Al4 Ca2 Cu1 Pd1(010) surface (Amm2), 6.2 Å thick by HSE06 hybrid DFT → density of states within about 0.2 eV of the Fermi level 0.608 states/eV per atom
Mo1 N2 Zr1(010) surface (Pnma), 6.1 Å thick by HSE06 hybrid DFT → density of states within about 0.2 eV of the Fermi level 0.309 states/eV per atom
Cu5 Ni1(11-20) surface (P-3m1), 6.3 Å thick by HSE12s → density of states within about 0.2 eV of the Fermi level 0.183 states/eV per atom, spin polarisation near the Fermi level -3.51 %, largest spin moment on one atom 1.046 μB
Bi2 Ni1 Ti4(100) surface (I4/mcm), 10.5 Å thick by HSE06 hybrid DFT → density of states within about 0.2 eV of the Fermi level 0.634 states/eV per atom